DFT results

CaTl3 in Pm-3m, after r2SCAN structural relaxation; PBEsol + Boltzmann transport with a constant relaxation time (remark: the same calculation in r2SCAN missed its lab check on Hall coefficients for a constant mean free path); weak-field ordinary Hall coefficient at 295 K -0.938 ×10⁻¹⁰ m³/C
CaPdIn2 in Cmcm, after r2SCAN structural relaxation, unit cell with a < c < b; LAK + Boltzmann transport with a constant mean free path (remark: the same calculation in r2SCAN missed its lab check; a component's sign depends on the scattering that is assumed); low-field ordinary Hall constant at 295 K for a field applied along the a direction (positive if hole-like) -0.688 ×10⁻¹⁰ m³/C; low-field Hall coefficient R_0 for H ∥ b at T = 295 K 4.30 ×10⁻¹⁰ m³/C; ordinary weak-field Hall coefficient at 295 K with the field along the c axis (negative for electron-like carriers) -0.967 ×10⁻¹⁰ m³/C; orientationally averaged weak-field ordinary Hall coefficient at 295 K 0.883 ×10⁻¹⁰ m³/C
Ir2Al9 in P21/c, relaxed using the r2SCAN functional, a the shortest axis and c the longest; r2SCAN with spin–orbit coupling + Boltzmann transport with a constant relaxation time (remark: the same calculation in r2SCAN missed its lab check on Hall coefficients for a constant mean free path; a component's sign depends on the scattering that is assumed); orientationally averaged weak-field ordinary Hall coefficient at 295 K 0.674 ×10⁻¹⁰ m³/C
beta-LiSn in I41/amd, r2SCAN structure; PBEsol + Boltzmann transport with a constant mean free path (remark: the same calculation in r2SCAN missed its lab check); low-field ordinary Hall constant at 295 K for a field applied along the a direction (positive if hole-like) 7.80 ×10⁻¹⁰ m³/C; ordinary weak-field Hall coefficient at 295 K with the field along the c axis (negative for electron-like carriers) 2.07 ×10⁻¹⁰ m³/C; orientationally averaged weak-field ordinary Hall coefficient at 295 K 5.89 ×10⁻¹⁰ m³/C
LuNiGa2 in Cmcm, after r2SCAN structural relaxation, unit cell with a < c < b; r2SCAN + Boltzmann transport with a constant relaxation time (remark: this method missed its lab check on Hall coefficients for a constant mean free path); low-field ordinary Hall constant at 295 K for a field applied along the a direction (positive if hole-like) 1.39 ×10⁻¹⁰ m³/C; low-field Hall coefficient R_0 for H ∥ b at T = 295 K 5.08 ×10⁻¹⁰ m³/C; ordinary weak-field Hall coefficient at 295 K with the field along the c axis (negative for electron-like carriers) 3.73 ×10⁻¹⁰ m³/C; orientationally averaged weak-field ordinary Hall coefficient at 295 K 3.40 ×10⁻¹⁰ m³/C
MAX-phase niobium gallium carbide, after r2SCAN structural relaxation; LAK + Boltzmann transport with a constant mean free path (remark: the same calculation in r2SCAN missed its lab check; a component's sign depends on the scattering that is assumed; so anisotropic that a polycrystal's value can lie far from the mean); low-field ordinary Hall constant at 295 K for a field applied along the a direction (positive if hole-like) -1.06 ×10⁻¹⁰ m³/C; ordinary weak-field Hall coefficient at 295 K with the field along the c axis (negative for electron-like carriers) 0.974 ×10⁻¹⁰ m³/C; orientationally averaged weak-field ordinary Hall coefficient at 295 K -0.382 ×10⁻¹⁰ m³/C
LaRe2Si2 in Imma, r2SCAN structure, axes a < b < c; PBEsol + Boltzmann transport with a constant mean free path (remark: the same calculation in r2SCAN missed its lab check; a component's sign depends on the scattering that is assumed; so anisotropic that a polycrystal's value can lie far from the mean); low-field ordinary Hall constant at 295 K for a field applied along the a direction (positive if hole-like) -1.65 ×10⁻¹⁰ m³/C; low-field Hall coefficient R_0 for H ∥ b at T = 295 K 1.28 ×10⁻¹⁰ m³/C; ordinary weak-field Hall coefficient at 295 K with the field along the c axis (negative for electron-like carriers) 0.245 ×10⁻¹⁰ m³/C; orientationally averaged weak-field ordinary Hall coefficient at 295 K -0.042 ×10⁻¹⁰ m³/C
LuIr3B2 in P6/mmm, after r2SCAN structural relaxation; HSE06 + Boltzmann transport with a constant mean free path (remark: the same calculation in r2SCAN missed its lab check; the mean Hall coefficient's sign depends on the scattering that is assumed; so anisotropic that a polycrystal's value can lie far from the mean); low-field ordinary Hall constant at 295 K for a field applied along the a direction (positive if hole-like) 2.22 ×10⁻¹⁰ m³/C; ordinary weak-field Hall coefficient at 295 K with the field along the c axis (negative for electron-like carriers) -1.95 ×10⁻¹⁰ m³/C; orientationally averaged weak-field ordinary Hall coefficient at 295 K 0.832 ×10⁻¹⁰ m³/C
SrNb4O6 in P4/mmm, after r2SCAN structural relaxation; LAK + Boltzmann transport with a constant mean free path (remark: the same calculation in r2SCAN missed its lab check; the mean Hall coefficient's sign depends on the scattering that is assumed; so anisotropic that a polycrystal's value can lie far from the mean; numerically unsure, as it hardly conducts in one direction); low-field ordinary Hall constant at 295 K for a field applied along the a direction (positive if hole-like) 3.09 ×10⁻¹⁰ m³/C; ordinary weak-field Hall coefficient at 295 K with the field along the c axis (negative for electron-like carriers) -3.77 ×10⁻¹⁰ m³/C; orientationally averaged weak-field ordinary Hall coefficient at 295 K 0.802 ×10⁻¹⁰ m³/C
CaGaN in P4/nmm, after r2SCAN structural relaxation; r2SCAN + Boltzmann transport with a constant relaxation time (remark: this method missed its lab check on Hall coefficients for a constant mean free path; so anisotropic that a polycrystal's value can lie far from the mean); low-field ordinary Hall constant at 295 K for a field applied along the a direction (positive if hole-like) -10.5 ×10⁻¹⁰ m³/C; ordinary weak-field Hall coefficient at 295 K with the field along the c axis (negative for electron-like carriers) -0.483 ×10⁻¹⁰ m³/C; orientationally averaged weak-field ordinary Hall coefficient at 295 K -7.14 ×10⁻¹⁰ m³/C
Li2MgPb in Fm-3m, r2SCAN structure; PBEsol + Boltzmann transport with a constant mean free path (remark: the same calculation in r2SCAN missed its lab check; the mean Hall coefficient's sign depends on the scattering that is assumed); weak-field ordinary Hall coefficient at 295 K 0.479 ×10⁻¹⁰ m³/C
L10 CuAu, after r2SCAN structural relaxation; LAK + Boltzmann transport with a constant mean free path (remark: the same calculation in r2SCAN missed its lab check; the lattice has imaginary phonons at 295 K in one or more functionals); low-field ordinary Hall constant at 295 K for a field applied along the a direction (positive if hole-like) -0.629 ×10⁻¹⁰ m³/C; ordinary weak-field Hall coefficient at 295 K with the field along the c axis (negative for electron-like carriers) -0.515 ×10⁻¹⁰ m³/C; orientationally averaged weak-field ordinary Hall coefficient at 295 K -0.591 ×10⁻¹⁰ m³/C
TaNiB2 in Pnma, r²SCAN meta-GGA geometry, axes labelled c, a, b from longest to shortest; PBEsol + Boltzmann transport with a constant relaxation time (remark: the same calculation in r2SCAN missed its lab check on Hall coefficients for a constant mean free path; a component's sign depends on the scattering that is assumed; so anisotropic that a polycrystal's value can lie far from the mean); low-field ordinary Hall constant at 295 K for a field applied along the a direction (positive if hole-like) -5.27 ×10⁻¹⁰ m³/C; low-field Hall coefficient R_0 for H ∥ b at T = 295 K 7.07 ×10⁻¹⁰ m³/C; ordinary weak-field Hall coefficient at 295 K with the field along the c axis (negative for electron-like carriers) 0.347 ×10⁻¹⁰ m³/C; orientationally averaged weak-field ordinary Hall coefficient at 295 K 0.715 ×10⁻¹⁰ m³/C
Zr5Pt3 in P63/mcm, r2SCAN structure; PBEsol + Boltzmann transport with a constant mean free path (remark: the same calculation in r2SCAN missed its lab check; may not be converged; so anisotropic that a polycrystal's value can lie far from the mean); low-field ordinary Hall constant at 295 K for a field applied along the a direction (positive if hole-like) -0.123 ×10⁻¹⁰ m³/C; ordinary weak-field Hall coefficient at 295 K with the field along the c axis (negative for electron-like carriers) 7.10 ×10⁻¹⁰ m³/C; orientationally averaged weak-field ordinary Hall coefficient at 295 K 2.28 ×10⁻¹⁰ m³/C
MgZn2-type Na2Ba, after r2SCAN structural relaxation; LAK + Boltzmann transport with a constant relaxation time (remark: the same calculation in r2SCAN missed its lab check on Hall coefficients for a constant mean free path; a lower, magnetic state may exist); low-field ordinary Hall constant at 295 K for a field applied along the a direction (positive if hole-like) -3.15 ×10⁻¹⁰ m³/C; ordinary weak-field Hall coefficient at 295 K with the field along the c axis (negative for electron-like carriers) -6.47 ×10⁻¹⁰ m³/C; orientationally averaged weak-field ordinary Hall coefficient at 295 K -4.26 ×10⁻¹⁰ m³/C
Hf5GaSn3 in P63/mcm, after r2SCAN structural relaxation; r2SCAN + Boltzmann transport with a constant relaxation time (remark: this method missed its lab check on Hall coefficients for a constant mean free path; so anisotropic that a polycrystal's value can lie far from the mean); low-field ordinary Hall constant at 295 K for a field applied along the a direction (positive if hole-like) -0.286 ×10⁻¹⁰ m³/C; ordinary weak-field Hall coefficient at 295 K with the field along the c axis (negative for electron-like carriers) -1.19 ×10⁻¹⁰ m³/C; orientationally averaged weak-field ordinary Hall coefficient at 295 K -0.586 ×10⁻¹⁰ m³/C
Hf2Cd in I4/mmm, after r2SCAN structural relaxation; r2SCAN + Boltzmann transport with a constant relaxation time (remark: this method missed its lab check on Hall coefficients for a constant mean free path; a component's sign depends on the scattering that is assumed); low-field ordinary Hall constant at 295 K for a field applied along the a direction (positive if hole-like) 14.1 ×10⁻¹⁰ m³/C; ordinary weak-field Hall coefficient at 295 K with the field along the c axis (negative for electron-like carriers) 0.765 ×10⁻¹⁰ m³/C; orientationally averaged weak-field ordinary Hall coefficient at 295 K 9.65 ×10⁻¹⁰ m³/C
SrCu2Ga in R-3m, r2SCAN structure; PBEsol + Boltzmann transport with a constant mean free path (remark: the same calculation in r2SCAN missed its lab check; the mean Hall coefficient's sign depends on the scattering that is assumed; so anisotropic that a polycrystal's value can lie far from the mean); low-field ordinary Hall constant at 295 K for a field applied along the a direction (positive if hole-like) 1.38 ×10⁻¹⁰ m³/C; ordinary weak-field Hall coefficient at 295 K with the field along the c axis (negative for electron-like carriers) 2.40 ×10⁻¹⁰ m³/C; orientationally averaged weak-field ordinary Hall coefficient at 295 K 1.72 ×10⁻¹⁰ m³/C
BaMg2Si2 in I4/mmm, after r2SCAN structural relaxation; HSE06 + Boltzmann transport with a constant relaxation time (remark: the same calculation in r2SCAN missed its lab check on Hall coefficients for a constant mean free path); low-field ordinary Hall constant at 295 K for a field applied along the a direction (positive if hole-like) 39.3 ×10⁻¹⁰ m³/C; ordinary weak-field Hall coefficient at 295 K with the field along the c axis (negative for electron-like carriers) -6.99 ×10⁻¹⁰ m³/C; orientationally averaged weak-field ordinary Hall coefficient at 295 K 23.9 ×10⁻¹⁰ m³/C
antiperovskite Y3TlC in Pm-3m, r2SCAN structure; r2SCAN with spin–orbit coupling + Boltzmann transport with a constant relaxation time (remark: the same calculation in r2SCAN missed its lab check on Hall coefficients for a constant mean free path; its Fermi surface is small, so slight doping could change this greatly); weak-field ordinary Hall coefficient at 295 K -285 ×10⁻¹⁰ m³/C
Zr2Zn in I4/mmm, after r2SCAN structural relaxation; r2SCAN + Boltzmann transport with a constant mean free path (remark: this method missed its lab check; the lattice has imaginary phonons at 295 K in one or more functionals); low-field ordinary Hall constant at 295 K for a field applied along the a direction (positive if hole-like) -1.67 ×10⁻¹⁰ m³/C; ordinary weak-field Hall coefficient at 295 K with the field along the c axis (negative for electron-like carriers) -1.22 ×10⁻¹⁰ m³/C; orientationally averaged weak-field ordinary Hall coefficient at 295 K -1.52 ×10⁻¹⁰ m³/C
BaGe in Cmcm, r2SCAN structure, axes c < a < b; PBEsol + Boltzmann transport with a constant relaxation time (remark: the same calculation in r2SCAN missed its lab check on Hall coefficients for a constant mean free path; the mean Hall coefficient's sign depends on the scattering that is assumed; so anisotropic that a polycrystal's value can lie far from the mean); low-field ordinary Hall constant at 295 K for a field applied along the a direction (positive if hole-like) -22.7 ×10⁻¹⁰ m³/C; low-field Hall coefficient R_0 for H ∥ b at T = 295 K 7.27 ×10⁻¹⁰ m³/C; ordinary weak-field Hall coefficient at 295 K with the field along the c axis (negative for electron-like carriers) -15.6 ×10⁻¹⁰ m³/C; orientationally averaged weak-field ordinary Hall coefficient at 295 K -10.3 ×10⁻¹⁰ m³/C
CsCu4Se3 in P4/mmm, after r2SCAN structural relaxation; LAK + Boltzmann transport with a constant mean free path (remark: the same calculation in r2SCAN missed its lab check; so anisotropic that a polycrystal's value can lie far from the mean); low-field ordinary Hall constant at 295 K for a field applied along the a direction (positive if hole-like) 11.7 ×10⁻¹⁰ m³/C; ordinary weak-field Hall coefficient at 295 K with the field along the c axis (negative for electron-like carriers) 8.48 ×10⁻¹⁰ m³/C; orientationally averaged weak-field ordinary Hall coefficient at 295 K 10.6 ×10⁻¹⁰ m³/C
AuCu3-type YTl3 in Pm-3m, r2SCAN structure; r2SCAN with spin–orbit coupling + Boltzmann transport with a constant relaxation time (remark: the same calculation in r2SCAN missed its lab check on Hall coefficients for a constant mean free path; the mean Hall coefficient's sign depends on the scattering that is assumed); weak-field ordinary Hall coefficient at 295 K -3.77 ×10⁻¹⁰ m³/C
LuNiAl2 in Cmcm, r2SCAN structure, axes a < c < b; r2SCAN + Boltzmann transport with a constant relaxation time (remark: this method missed its lab check on Hall coefficients for a constant mean free path; a component's sign depends on the scattering that is assumed; so anisotropic that a polycrystal's value can lie far from the mean); low-field ordinary Hall constant at 295 K for a field applied along the a direction (positive if hole-like) -0.061 ×10⁻¹⁰ m³/C; low-field Hall coefficient R_0 for H ∥ b at T = 295 K 1.97 ×10⁻¹⁰ m³/C; ordinary weak-field Hall coefficient at 295 K with the field along the c axis (negative for electron-like carriers) 3.10 ×10⁻¹⁰ m³/C; orientationally averaged weak-field ordinary Hall coefficient at 295 K 1.67 ×10⁻¹⁰ m³/C
V3Zn2N in P4132, r2SCAN structure; r2SCAN + Boltzmann transport with a constant mean free path (remark: this method missed its lab check); weak-field ordinary Hall coefficient at 295 K -20.9 ×10⁻¹⁰ m³/C
La5Pb3As in P63/mcm, r2SCAN structure; PBEsol + Boltzmann transport with a constant mean free path (remark: the same calculation in r2SCAN missed its lab check; its Fermi surface is small, so slight doping could change this greatly; the mean Hall coefficient's sign depends on the scattering that is assumed); low-field ordinary Hall constant at 295 K for a field applied along the a direction (positive if hole-like) 20.1 ×10⁻¹⁰ m³/C; ordinary weak-field Hall coefficient at 295 K with the field along the c axis (negative for electron-like carriers) -273 ×10⁻¹⁰ m³/C; orientationally averaged weak-field ordinary Hall coefficient at 295 K -77.5 ×10⁻¹⁰ m³/C
Zr5Pb3Sn in P63/mcm, r2SCAN structure; PBEsol + Boltzmann transport with a constant relaxation time (remark: the same calculation in r2SCAN missed its lab check on Hall coefficients for a constant mean free path; so anisotropic that a polycrystal's value can lie far from the mean); low-field ordinary Hall constant at 295 K for a field applied along the a direction (positive if hole-like) -3.15 ×10⁻¹⁰ m³/C; ordinary weak-field Hall coefficient at 295 K with the field along the c axis (negative for electron-like carriers) 9.78 ×10⁻¹⁰ m³/C; orientationally averaged weak-field ordinary Hall coefficient at 295 K 1.16 ×10⁻¹⁰ m³/C
Ta2OsB2 in P4/mnc, after r2SCAN structural relaxation; PBEsol + Boltzmann transport with a constant mean free path (remark: the same calculation in r2SCAN missed its lab check; the mean Hall coefficient's sign depends on the scattering that is assumed); low-field ordinary Hall constant at 295 K for a field applied along the a direction (positive if hole-like) 4.21 ×10⁻¹⁰ m³/C; ordinary weak-field Hall coefficient at 295 K with the field along the c axis (negative for electron-like carriers) -4.96 ×10⁻¹⁰ m³/C; orientationally averaged weak-field ordinary Hall coefficient at 295 K 1.16 ×10⁻¹⁰ m³/C
Ca3Ag2Al7 in R-3m, after r2SCAN structural relaxation; PBEsol + Boltzmann transport with a constant mean free path (remark: the same calculation in r2SCAN missed its lab check; the mean Hall coefficient's sign depends on the scattering that is assumed); low-field ordinary Hall constant at 295 K for a field applied along the a direction (positive if hole-like) -0.484 ×10⁻¹⁰ m³/C; ordinary weak-field Hall coefficient at 295 K with the field along the c axis (negative for electron-like carriers) 1.38 ×10⁻¹⁰ m³/C; orientationally averaged weak-field ordinary Hall coefficient at 295 K 0.136 ×10⁻¹⁰ m³/C
BaAg5 in P6/mmm, after r2SCAN structural relaxation; r2SCAN with spin–orbit coupling + Boltzmann transport with a constant relaxation time (remark: the same calculation in r2SCAN missed its lab check on Hall coefficients for a constant mean free path; a component's sign depends on the scattering that is assumed; so anisotropic that a polycrystal's value can lie far from the mean); low-field ordinary Hall constant at 295 K for a field applied along the a direction (positive if hole-like) 0.413 ×10⁻¹⁰ m³/C; ordinary weak-field Hall coefficient at 295 K with the field along the c axis (negative for electron-like carriers) -4.04 ×10⁻¹⁰ m³/C; orientationally averaged weak-field ordinary Hall coefficient at 295 K -1.07 ×10⁻¹⁰ m³/C
HfBi2 in Pnnm, r2SCAN structure, axes c < a < b; r2SCAN + Boltzmann transport with a constant mean free path (remark: this method missed its lab check; without dispersion, so weakly bound layers or chains may lie too far apart; the mean Hall coefficient's sign depends on the scattering that is assumed; the bands' parts of the mean Hall coefficient nearly cancel, so unequal scattering could change even its sign; so anisotropic that a polycrystal's value can lie far from the mean); low-field ordinary Hall constant at 295 K for a field applied along the a direction (positive if hole-like) 35.4 ×10⁻¹⁰ m³/C; low-field Hall coefficient R_0 for H ∥ b at T = 295 K 21.6 ×10⁻¹⁰ m³/C; ordinary weak-field Hall coefficient at 295 K with the field along the c axis (negative for electron-like carriers) 1.33 ×10⁻¹⁰ m³/C; orientationally averaged weak-field ordinary Hall coefficient at 295 K 19.5 ×10⁻¹⁰ m³/C